ordered Ge0.5SiSn0.5C (space group #1), neutral C vacancy (site 1 of 3), 24-atom supercell, referenced to the pure elements; optB88-vdW (remark: doubtful: it includes the strain energy of another functional's geometry); E_f -1.06 eV
CoCu4Ni3 (space group #115), substitutional Pt on the Co site, 1-in-4 replacement; r2SCAN meta-GGA; energy of substitution -0.54 eV